Calculated properties

## RuNb2 [I4/mmm, tetragonal]
r2SCAN results
bulk modulus: 228 GPa

## ZrTiPbS2 [Cmcm]
PBEsol results
density: 6.811 g/cm³
mean distance to the nearest neighbour: 2.601 Å
lattice constant a: 5.770 Å
lattice constant b: 12.05 Å
lattice constant c: 5.757 Å
mean distance from the S site to its 4 nearest neighbours: 2.483 Å

## ordered Cd0.25Hg0.375Zn0.375S [P3m1, trigonal]
PBEsol results
energy of formation: -0.5 eV per atom

## VS2 (vanadium disulfide) [R3m, rhombohedral], -1.2% uniaxial strain along [1-100]
HSE06+D3(BJ) results
lowest optical phonon at the zone centre (negative if imaginary): 240.3 cm⁻¹